r2SCANh predicts that ordered Na$_{1.5}$Li$_{0.5}$W$_{2}$MoSe$_{4}$ (space group P$\bar{1}$, no. 2) has a heat of formation of -0.76 eV atom⁻¹.
r2SCAN+rVV10 gives GdBi16InAs6Te18 (space group P1) a heat of formation of -0.22 eV atom⁻¹.
r²SCAN predicts that Cd$_{3}$SiO$_{5}$ (space group R3m, no. 160) has a heat of formation of -1.83 eV atom⁻¹.
r2SCAN+rVV10 gives ordered Sn$_{0.5}$Ge$_{8.5}$As (space group I$\bar{4}$, no. 82) a heat of formation of 0.01 eV atom⁻¹.
r²SCAN predicts that VAl$_{2}$CuN$_{4}$ (space group I$\bar{4}$, no. 82) has a heat of formation of -1.03 eV atom⁻¹.
r2SCAN+rVV10 gives NbAlSe₂I₅ (space group C2/m) a heat of formation of -0.69 eV atom⁻¹.
r2SCAN+rVV10 gives CsNi20Sn4Te8 (space group Cmmm) a heat of formation of -0.24 eV atom⁻¹.
r2SCAN+rVV10 predicts that In$_{2}$BiO$_{3}$ClF$_{2}$ (space group Pbcm, no. 57) has a heat of formation of -2.04 eV atom⁻¹.